Within r²SCAN, TaNi12Sn3 (P4/mmm, No. 123) is found to have an avg. Bader vol. (Ta) of 12.4 Å^3, an avg. Bader vol. (Ni) of 11.8 Å^3 and an avg. Bader vol. (Sn) of 14.8 Å^3. CaCd2O3 (P-3m1, No. 164) was studied in r²SCAN, where its avg. Bader vol. (Ca) equals 11.2 Å^3, its avg. Bader vol. (Cd) equals 14.2 Å^3 and its avg. Bader vol. (O) equals 13.2 Å^3. LiPuVF6 (P-31c, No. 163) was studied in r2SCAN+U, where its avg. Bader vol. (Li) equals 2.9 Å^3, its avg. Bader vol. (Pu) equals 19.2 Å^3, its avg. Bader vol. (V) equals 10.1 Å^3 and its avg. Bader vol. (F) equals 14.8 Å^3. Mg2TiRh4Sn (P4/mmm, No. 123) was studied in r²SCAN, where its avg. Bader vol. (Mg) equals 5.0 Å^3, its avg. Bader vol. (Ti) equals 9.5 Å^3, its avg. Bader vol. (Rh) equals 20.9 Å^3 and its avg. Bader vol. (Sn) equals 16.6 Å^3. Within r2SCAN+rVV10, Ba2BiSbSe5 (Cmc21, No. 36) is found to have an avg. Bader vol. (Ba) of 27.7 Å^3, an avg. Bader vol. (Bi) of 24.7 Å^3, an avg. Bader vol. (Sb) of 25.7 Å^3 and an avg. Bader vol. (Se) of 34.7 Å^3. La2SiO4(CN2) (P21/c) was studied in r²SCAN, where its avg. Bader vol. (La) equals 18.2 Å^3, its avg. Bader vol. (Si) equals 2.8 Å^3, its avg. Bader vol. (C) equals 5.8 Å^3, its avg. Bader vol. (O) equals 14.5 Å^3 and its avg. Bader vol. (N) equals 15.7 Å^3. CoN2Se2 (C2/m) was studied in r2SCAN+rVV10, where its avg. Bader vol. (Co) equals 9.9 Å^3, its avg. Bader vol. (N) equals 17.1 Å^3 and its avg. Bader vol. (Se) equals 25.5 Å^3. Within r2SCAN+rVV10, C4H8ClF2NO2 (P21/c, No. 14) is found to have an avg. Bader vol. (C) of 6.4 Å^3, an avg. Bader vol. (H) of 3.8 Å^3, an avg. Bader vol. (O) of 16.0 Å^3, an avg. Bader vol. (N) of 12.3 Å^3, an avg. Bader vol. (Cl) of 34.6 Å^3 and an avg. Bader vol. (F) of 13.4 Å^3. Within r²SCAN, YAu7Zn5 (Imm2) is found to have an avg. Bader vol. (Y) of 14.9 Å^3, an avg. Bader vol. (Au) of 21.0 Å^3 and an avg. Bader vol. (Zn) of 11.8 Å^3. Co2Sc2O7 (I41/a) was studied in r2SCAN+U, where its avg. Bader vol. (Co) equals 6.7 Å^3, its avg. Bader vol. (Sc) equals 8.3 Å^3 and its avg. Bader vol. (O) equals 10.9 Å^3. Within r²SCAN, BaRh2Cu3 (Cmcm, No. 63) is found to have an avg. Bader vol. (Ba) of 25.8 Å^3, an avg. Bader vol. (Rh) of 19.3 Å^3 and an avg. Bader vol. (Cu) of 15.0 Å^3. Mg3AuZn (Imma, No. 74) was studied in r²SCAN, where its avg. Bader vol. (Mg) equals 8.1 Å^3, its avg. Bader vol. (Au) equals 41.8 Å^3 and its avg. Bader vol. (Zn) equals 34.3 Å^3. Li2GeSiS4 (Pmn21, No. 31) was studied in r²SCAN, where its avg. Bader vol. (Li) equals 3.8 Å^3, its avg. Bader vol. (Ge) equals 20.5 Å^3, its avg. Bader vol. (Si) equals 5.8 Å^3 and its avg. Bader vol. (S) equals 32.2 Å^3. Within r²SCAN, ScCoAl4 (Pmma) is found to have an avg. Bader vol. (Sc) of 12.3 Å^3, an avg. Bader vol. (Co) of 31.5 Å^3 and an avg. Bader vol. (Al) of 12.8 Å^3. Within r²SCAN, La4InAl3 (R-3m, No. 166) is found to have an avg. Bader vol. (La) of 25.7 Å^3, an avg. Bader vol. (In) of 33.1 Å^3 and an avg. Bader vol. (Al) of 30.9 Å^3. Y9Pt13 (C2/m) was studied in r²SCAN, where its avg. Bader vol. (Y) equals 14.3 Å^3 and its avg. Bader vol. (Pt) equals 24.4 Å^3.